Simulation summary

## Ba2Ta2O7 [Fd-3m]
revTPSS results
hole effective mass (harmonic mean over directions): 1.083 mₑ

## ordered W₀.₅Mo₀.₅Se₀.₅S₀.₅Te [P3m1], uniaxially strained by +0.8% along [112̄0]
DFT-LDA results
hole effective mass (harmonic mean over directions): 1.072 mₑ

## ordered AsOBr₀.₅I₀.₅ [P4mm]
DFT-LDA results
remark: doubtful: the gap is so narrow that the bands may be inverted
hole effective mass (harmonic mean over directions): 0.438 mₑ

## YAlO₃ [Imma], uniaxial ε_[100] = -2.25%, ε_⊥ = 0
r2SCAN meta-GGA results
remark: doubtful
hole effective mass (harmonic mean over directions): 0.977 mₑ

## Rb₂CaH₄ [I4/mmm]
mBJ results
hole effective mass (harmonic mean over directions): 3.089 mₑ

## RbSnBr3 [Pm-3m]
PBE+D3(BJ)+SOC results
remark: doubtful: the gap is so narrow that the bands may be inverted
hole effective mass (harmonic mean over directions): 0.045 mₑ

## Ga₃Al₃P₄As₂ [Pmm2]
DFT (PBEsol) results
hole effective mass (harmonic mean over directions): 0.241 mₑ

## ordered Sn₀.₅Si₀.₅O₂ [C2], P = 2 GPa
PBE+D3(BJ) results
remark: doubtful
hole effective mass (harmonic mean over directions): 5.243 mₑ

## MgCdZnS₃ [P3m1]
PBE+D3(BJ) results
hole effective mass (harmonic mean over directions): 0.468 mₑ

## Ca4ZnO5 [I4/m]
revPBE results
remark: doubtful
hole effective mass (harmonic mean over directions): 1.038 mₑ

## Rb₁₂IClBr₁₀ [C2/m], P = 4.5 GPa
AM05 results
remark: doubtful
hole effective mass (harmonic mean over directions): 1.049 mₑ

## Ga5B2N7 [R3m]
DFT (PBEsol) results
hole effective mass (harmonic mean over directions): 0.487 mₑ

## CdZn2In2O6 [R3m]
DFT (PBE) results
hole effective mass (harmonic mean over directions): 0.530 mₑ

## MgZn3O4 [Cc]
r2SCAN meta-GGA results
hole effective mass (harmonic mean over directions): 0.796 mₑ

## HfGeSi₄N₈ [F4̄3m]
GFN1-xTB (tight binding) results
remark: doubtful
hole effective mass (harmonic mean over directions): 3.926 mₑ

## MoSe₂, nanosheet, +2.4% in-plane uniaxial strain perpendicular to the shortest lattice vector, other dimensions fixed
PW91 results
hole effective mass (harmonic mean over directions): 0.625 mₑ

## KScHf2O6 [Amm2], at 2.5 GPa
DFT (PBEsol) results
hole effective mass (harmonic mean over directions): 1.743 mₑ

## BaSrTi2O6 [P4/mmm]
r2SCAN+rVV10 results
remark: doubtful
hole effective mass (harmonic mean over directions): 1.135 mₑ

## CsLuS2O8 [C2/m], +1% biaxial strain in the (100) plane
r2SCAN meta-GGA results
remark: doubtful
hole effective mass (harmonic mean over directions): 3.760 mₑ

## delafossite CuYO₂ [R3̄m]
DFT (PBEsol) results
remark: doubtful
hole effective mass (harmonic mean over directions): 1.611 mₑ

## AgCuSc2S4 [I-4]
DFT (PBEsol) results
remark: doubtful
hole effective mass (harmonic mean over directions): 1.287 mₑ

## Zr₂TiSiO₈ [Cmm2]
DFT (PBEsol) results
hole effective mass (harmonic mean over directions): 2.344 mₑ

## SrSnO₂ [P4mm]
r2SCAN+rVV10 results
hole effective mass (harmonic mean over directions): 0.715 mₑ

## ordered Sc₀.₅Ga₀.₅N [R3̄m], uniaxially strained by -3% along [112̄0]
DFT-LDA results
remark: doubtful
hole effective mass (harmonic mean over directions): 0.714 mₑ

## GeScSbTe4, sheet
DFT (PBEsol) results
hole effective mass (harmonic mean over directions): 0.212 mₑ

## LiSbOSe [R3m]
vdW-DF-C09 results
hole effective mass (harmonic mean over directions): 0.632 mₑ

## SrAl₂HfO₆ [P4/mmm]
DFT (PBEsol) results
hole effective mass (harmonic mean over directions): 0.816 mₑ

## ordered Hf₀.₅Zr₀.₂₅Ti₀.₂₅O₂ [C222], (001) in-plane biaxial strain of +1.5%, no out-of-plane cell relaxation
DFT (PBE) results
remark: doubtful
hole effective mass (harmonic mean over directions): 2.311 mₑ

## PbTaSbO₆ [F4̄3m]
LDA+U results
remark: doubtful
hole effective mass (harmonic mean over directions): 1.587 mₑ

## LuBiSc₂O₆ [P4/mmm]
DFT (PBE) results
remark: doubtful
hole effective mass (harmonic mean over directions): 0.889 mₑ

## HfGe2Si3N8 [C2]
rSCAN results
remark: doubtful
hole effective mass (harmonic mean over directions): 1.586 mₑ

## SrMgSe₂ [R3̄m]
GLLB-SC results
hole effective mass (harmonic mean over directions): 0.450 mₑ